[GGA-PBEsol] Pca2₁ ZrO2 with 3.12% Ca on cation sites, compensated by vacancies on 1.56% of O sites, stress-free, one quasi-random Zr31CaO63 cell, uniform polarization reversal with the polar and spacer layers swapping roles (remark: the same calculation in r2SCAN+rVV10 missed its lab check; real films switch at far lower fields): intrinsic coercive field for forward switching, from the steepest slope of the energy path = 7.8 MV/cm, ideal coercive field from the steepest point of the switching energy profile, backward = 7.1 MV/cm
[r2SCAN on r2SCAN+rVV10 geometries] hydroxylated α-Al2O3(0001) slab carrying 15.3 bridging OH groups per square nanometer of surface, O atom (in C4H10AlO; bonded to C and Al; accepting an H bond from O) of the adsorbed product of the step O-H* + AlMe2(OiPr) → O-AlMe(OiPr)* + CH4, coverage 0.73 per nm² (remark: the product may have lower forms): ground-state QTAIM charge of O = -1.38 e, atoms-in-molecules (AIM) charge on O with the core vacancy present and its charge counted = -0.78 e, core-hole-induced increase in the adsorbate's Bader electron count (overestimates CT) = 0.12
[ωB97X-D3(BJ)] gaseous InMe2(iBu)⁺, doublet, cation of: isobutyldimethylindium: energy of zero-point vibrations = 5.233 eV
[LAK on r2SCAN geometries] amorphous mixed oxide of indium, gallium and zinc in the atomic proportions 1:3:6, O atom (bonded to 1 Ga and 2 Zn at 1.79 to 1.95 Å), defect-free, quenched sample 2 (remark: such values missed their lab check; a learned potential made the glass; the sign means little, as η is near 1): ¹⁷O QCC (C_Q) = -3.73 MHz